Simulation summary

At the DFT-LDA level, BaCoPtAs2 (I-4m2, No. 119) (remark: not the ground state) shows a density of states within about 0.2 eV of the Fermi level of 0.765 states/eV per atom, a spin polarisation near the Fermi level of 1.18 % and a largest spin moment on one atom of 0.960 μB.

At the GGA-PBE level, Zr3Fe4Sb2 (P-62m, No. 189) (uniaxially strained by +4.5% along [11-20]) (remark: doubtful: the average over energy may be far from the value at the Fermi level itself, and can even change the other way) shows a density of states within about 0.2 eV of the Fermi level of 0.809 states/eV per atom.